First-principles data

Within r2SCAN+rVV10, a Sn atom (in C3H10NOSn; bonded to O, C and N, and to 2 O of the surface) of the adsorbed product of the step O-SnMe(NMe2)2* + H2O → O-SnMe(NMe2)(OH)* + HNMe2 (earlier: SnMe(NMe2)3 binds at O-H and loses NMe2 as HNMe2) on hydroxylated (0001) surface of wurtzite ZnO with 5.6 bridging OH groups per nm² (adsorbed at a surface density of 0.92 × 10¹⁴ per cm²) (remark: the slab has an unscreened polarization field; the product may have lower forms) is found to have an interatomic distance between bonded Sn and O atoms of 2.12 Å, an interatomic distance between bonded Sn and C atoms of 2.14 Å, an interatomic distance between bonded Sn and N atoms of 2.19 Å, a min. Sn-O bond length (to surface) of 1.96 Å, a Sn-O bond length to surface (max) of 2.13 Å and a vertical distance above the highest heavy atom of the adsorbate-free surface of 1.3 Å.